First-principles data

When a neutral Se vacancy in Pb2SSe in R-3m (28-atom cell, from the pure elements) is calculated with r2SCAN (remark: doubtful: it includes the strain energy of another functional's geometry), the formation energy is 2.75 eV. When P_Te in tetragonal ordered CdS₀.₅Te₀.₅ in No. 115 (1 in 8) is calculated with PBE (remark: doubtful), the energy of substitution is 1.42 eV. When a (112̄0) slab of trigonal TaMoCN in No. 156 (7.3 Å film) is calculated with PBE (remark: doubtful), the DOS at the Fermi level is 0.328 states/eV per atom. When a 2D sheet of rhombohedral ordered AlTe₀.₅Se₀.₅ in No. 160 (1 layer) is calculated with r2SCAN+rVV10, the hole effective mass (harmonic mean over directions) is 0.233 mₑ. When a 2D sheet of monoclinic TiPtSe₂Te₂ in No. 6 (1 layer) is calculated with optB88-vdW (remark: doubtful: it includes the strain energy of another functional's geometry), the ΔHf is -0.49 eV per atom. We ran PBE on neutral Se_Te in triclinic TeSe₅ in No. 1 (30-atom cell) and found that its average outward relaxation of the first-neighbor shell around the defect is -0.067 angstrom and its maximum atomic displacement in the host lattice is 0.083 angstrom. When the (11-20) surface of InGaAlAs3 in P3m1 (8.2 Å film) is calculated with PBEsol, the ionization potential is 5.12 eV. When hexagonal tungsten carbide in No. 186 is calculated with PET-OMAD-S (machine-learned potential), the ΔHf is 0.52 eV per atom. Measurements on WC (hexagonal, P-6m2) find a formation enthalpy of -38.1 kJ/mol (298 K, error above 10%). We ran r2SCAN on a (010) slab of orthorhombic Ti₂HfCN₂ in No. 71 (6.6 Å film) and found that its electronic DOS in a window of about ±0.2 eV centered on the Fermi energy is 0.293 states/eV per atom. We ran HSE06@PBE on the (10-10) surface of wurtzite GaAs in P63mc (10.4 Å film) and found that its electron affinity is 3.64 eV. Experiment gives GaAs (cubic, F-43m) an electron affinity of 4.07 eV. When a 2D sheet of orthorhombic indium(I) bromide in No. 63 (2 layers) is calculated with SCAN, the electron affinity is 2.93 eV. We ran PBEsol on a (112̄0) slab of rhombohedral GaAlNAs in No. 160 (5.4 Å film) (remark: doubtful: it includes the strain energy of another functional's geometry) and found that its specific surface energy is 0.64 J/m2.